Computed values

Crystal; Space group; System; Method; Remark; Result
Zr₄AuAg; P4/mmm; -; PBEsol; -; average volume per atom 20.5 A^3/atom
Mg₂SeTe; R3m; -; r²SCAN; -; average volume per atom 29.9 A^3/atom
Ti₄AlN₃; P6₃/mmc; substitutional Sb on the Al site, 25% Sb substitution; PBEsol+DMFT; -; "largest lasting magnetic moment of any d shell in the paramagnetic regime 0.226 μ_B; highest instantaneous on-site magnetic moment of the d electrons 1.587 μ_B"
FrNa2Bi; Pmmn; (010) surface, 7.6 Å film; MS-B86bl; -; EA 2.17 eV
CuIn₂Te₄; P-42m; -; PBEsol; -; average volume per atom 31.6 A^3/atom
AgFeI4; I-4; -; PBEsol; "not the ground state; doubtful: the moment doesn't fit the electron count, so bands are partly filled on this k-mesh"; largest local spin magnetic moment μ_spin 3.469 μ_B
K₂FeCuC₆N₆; P-1; neutral K monovacancy, 32-atom host supercell; HSE06; -; "calculated HOMO-LUMO gap 1.096 eV; net spin magnetization integrated over the cell 3 μ_B; largest local spin magnetic moment μ_spin 0.991 μ_B"
KLi₂LuSb₂; P-3m1; (11-20) surface, thickness t = 11.5 Å; HSEsol; doubtful: it includes the strain energy of another functional's geometry; surface energy per unit area 0.54 J m-2
Li₁₂TaBi₃O₁₆; R3m; -; HSE06; -; energy of mixing ΔE_mix (reference states: Li₃BiO₄ and Li₃TaO₄, both in space group I-43m) -0.497 meV/atom
titanium aluminum carbide 312 MAX phase; -; substitutional Sb on the Al site, substituted fraction x = 1/8; r2SCAN+rVV10; -; density of states N(E) averaged over approximately EF ± 0.4 eV 0.290 states/eV per atom
SrMgLaIn; P4mm; (110) surface, 13.9 Å film; PBEsol; -; density of states N(E) averaged over approximately EF ± 0.2 eV 0.977 states/eV per atom
β-selenium(IV) oxide; -; substitutional H on the O site (site 3 of 3), substituted fraction x = 1/16; LDA; -; "net spin magnetization integrated over the cell 0.999 μ_B; largest local spin magnetic moment μ_spin 0.229 μ_B"
Y4ScAg5; P4/mmm; -; r²SCAN; -; formation energy from the elements -0.33 eV atom⁻¹
Fe₂IrAl₃; P4/mmm; -; r²SCAN; doubtful: the run may have ended in a false, metastable or unconverged electronic or spin state; "elastic constant C11 6.00 GPa; elastic constant C12 -86.24 GPa; elastic constant C13 176.4 GPa"
YPdNiIn; -; (110)-oriented film, t ≈ 9 Å, outermost In atoms replaced with Tl; r²SCAN; -; calculated bandgap 0.00 eV
BaCu₂GaS₄; I-42m; neutral C interstitial, 32-atom supercell, referenced to the pure elements; HSE06; doubtful: it includes the strain energy of another functional's geometry; defect formation energy 2.30 eV